Computed values

crystal; case; functional; remark; result
free-standing Hf0.5Zr0.5O2 slab (parent phase: polar orthorhombic Pca21, orientation: (100), cation layers: 6); polarization along c, alternating Hf/Zr cation planes, biaxially strained by -3%, bare surfaces; r2SCAN+rVV10; "not checked against measurements; the k-mesh can miss a band edge"; "ionisation potential at the positive polar surface 7.68 eV; ionisation energy at the polarisation's negative face 7.86 eV; P+ surface electron affinity 3.61 eV; EA (negative polar face) 3.79 eV; calculated band gap (counting any surface states) 4.1 eV"
Pbcn ZrO2 (100) slab in vacuum (5 cation layers); indexing cell: 5.0 × 5.6 × 5.2 Å, adsorbates: none; one-shot HSE06 on r2SCAN+rVV10 orbitals and geometries; "this method missed its lab check; the Pbcn crystal isn't quite a minimum; it may have no barrier to the lower form; only metastable; the k-mesh can miss a band edge"; IP (bulk VBM, average of both sides) 8.64 eV
a free-standing (100) film of 8 cation layers cut from tetragonal (P42/nmc) HfO2; indexed on a 3.6 × 3.6 × 5.2 Å cell, with 1 × (3 O replaced by 2 N) on each face per 37 Å² cell; one-shot HSE06 on r2SCAN+rVV10 orbitals and geometries; "this method missed its lab check; it may have no barrier to the lower form; only metastable; the k-mesh can miss a band edge"; IP (bulk VBM, average of both sides) 7.15 eV